Simulation summary

Al on Hf's site next to N on O's site in monoclinic HfO2 in P21/c (charge +3, spin 1/2, on the O site with 3 Hf at a mean 2.08 Å, about C1 symmetry, nucleus: Hf with 7 O at 2.02 to 2.38 Å, 3.36 Å from the atom with the most spin) was studied in DFT-HSE06 (remark: the isotropic part lacks core polarization), where its principal ¹⁷⁷Hf hyperfine value (smallest in size) equals 5.74 MHz, its principal ¹⁷⁷Hf hyperfine value (middle in size) equals 5.82 MHz and its principal ¹⁷⁷Hf hyperfine value (largest in size) equals 8.29 MHz.